1. gaseous IrF(CO)⁺, cation of: carbonylfluoroiridium: ωB97M-V//ωB97X-D3(BJ) ground-state spin multiplicity (2S + 1) 2
2. Mo(NtBu)2(NMe2)2 adsorbed on amorphous Al2O3 with 7.2 OH per nm², non-dissociative adsorption, θ = 0.45 nm⁻²: RPBE-D3//r²SCAN+rVV10 (remark: not checked against measurements; one small patch, and a learned potential made the glass; the surface is metastable, as it has a lower form; at best metastable, as a reacted form is lower in r2SCAN+rVV10; a bond of the surface opens) energy of adsorption, negative when adsorption is favorable -1.78 eV
3. amorphous ternary oxide containing indium and gallium in a mole ratio of 2 to 1, O atom (neighbours Ga at 1.92 Å (which has 4 O), Ga at 1.93 Å (6 O), In at 2.23 Å (4 O), In at 2.62 Å (7 O); 2.34 Å from the defect) at an O vacancy (charge 0; the missing O was bonded to 2 In and 1 Ga; nearest metals In at 1.5 Å, In at 1.8 Å, Ga at 1.9 Å, Ga at 3.5 Å and In at 3.6 Å): HSE06 on r²SCAN geometries (remark: such values missed their lab check; a learned potential made the glass) nuclear quadrupole coupling constant C_Q of ¹⁷O 3.93 MHz, asymmetry ηQ of the quadrupole coupling tensor 0.44
4. non-crystalline InGaZnO₄ formed by cooling at 270 kelvin per picosecond, O atom (bonded to 2 In and 2 Zn; 3.32 Å from the defect) at an O vacancy holding two H (charge +2; as one H on metal and a hydroxyl; the missing O was bonded to 1 In, 1 Ga and 2 Zn; nearest metals Ga at 1.8 Å, Zn at 2.1 Å, In at 2.3 Å, Zn at 2.5 Å and Zn at 3.3 Å): HSE06 on r²SCAN geometries (remark: such values missed their lab check; a learned potential made the glass) nuclear quadrupole coupling constant C_Q of ¹⁷O 2.53 MHz
5. ferroelectric orthorhombic hafnium oxide, substitutional aluminum impurity at the hafnium site adjacent to a substitutional silicon impurity at the hafnium site (Al_Hf–Si_Hf), charge -3, C1 symmetry, local vibrational mode: the highest of 2, mainly a stretch of O-Si: r2SCAN fraction of the mode's kinetic energy on one O atom 1.68 Å from the defect Si atom 0.61, fraction of the mode's kinetic energy localized on the defect's Si atom 0.18, fraction of the mode's kinetic energy on one O atom 1.71 Å from the defect Si atom 0.03
6. cyclo[C(CO)CHCHCHCH] adsorbed on Rh(211): RPBE//rev-vdW-DF2 (remark: the same calculation in rev-vdW-DF2 missed its lab check) Ead (negative = bound) -2.01 eV, ΔE_form with H₂O, CH₄ and H₂ gases as the energy reference 7.76 eV
7. adsorbed C2 on Mo(321): rev-vdW-DF2 shortest interfacial C–Mo bond, adsorbate C to surface Mo 2.07 Å, r(C–C) within the adsorbate 1.38 Å
8. a-SiO₂ (4.1 OH/nm²), O atom (bonded to O and Si of the surface) of adsorbed atomic O, θ = 0.69 nm⁻²: HSE06 ΔSCF on r²SCAN+rVV10 geometries (remark: its lab check passed, but had no case like this; one small patch, and a learned potential made the glass; the surface is metastable, as it has a lower form; a bond of the surface opens; less sure, as electrons probably drifted into a level that the hole pulls down) binding energy Eb of the oxygen 1s level with respect to the vacuum level of the surface without adsorbates (calibrated to one measured line) 539.54 eV, O 1s CLS relative to the substrate component 1.37 eV
9. MoO₂Cl₂ + Al(CH₃)₃ → MoO₂(CH₃)Cl + Al(CH₃)₂Cl (gas-phase ligand exchange): ωB97X-D3(BJ) new Mo–C bond length in the first product 2.09 Å, Mayer bond order (MBO) of the newly formed Mo–C bond in the first product 1.06, Hirshfeld atomic charge of molybdenum in product 1 0.89 e, newly formed Al–Cl bond distance in product 2 2.11 Å, Mayer bond order of the second product's new aluminum–chlorine bond 1.14, net charge on Al in the second product from Hirshfeld population analysis 0.58 e
10. Ru(0001)-(2×2) with 0.25 ML of O in hcp sites, surface Ru atom (bonded to 9 Ru, and to Cl of the adsorbate; 1.2 Å below the adsorbate-free surface's top heavy atom; one of 3 alike) beside reacted WOCl4 (split into Cl3OW (on O and Ru) and Cl (on Ru)), θ = 0.99 nm⁻²: r²SCAN on r²SCAN+rVV10 geometries (remark: other products may be lower) Bader charge on Ru in the ground state 0.12 e, final-state Bader charge of Ru, including the core-hole charge -0.18 e
11. CCHCHCHC(a) → CCHCHCC(a) + H(a) on the Cu(111) facet: harmonic transition-state theory on rev-vdW-DF2 (remark: this method missed its lab check on barriers; a much lower path may exist) log10 of the forward rate constant in s⁻¹ at 200 °C -3.5, log10 of the forward rate constant in s⁻¹ at 300 °C -0.5, log10 of the forward rate constant in s⁻¹ at 400 °C 1.6, log10 kb (s⁻¹ per site, unit coverages) at 300 °C 3.6
12. amorphous ternary oxide containing indium and zinc in a mole ratio of 1 to 1, O atom (bonded to 4 In; 3.69 Å from the defect) at an O vacancy holding two H (charge 0; as two H on metals; the missing O was bonded to 3 In and 1 Zn; nearest metals Zn at 1.9 Å, In at 2.1 Å, In at 2.2 Å, In at 2.7 Å and Zn at 3.2 Å): LAK on r²SCAN geometries (remark: such values missed their lab check; a learned potential made the glass) nuclear quadrupole coupling constant C_Q of ¹⁷O 5.53 MHz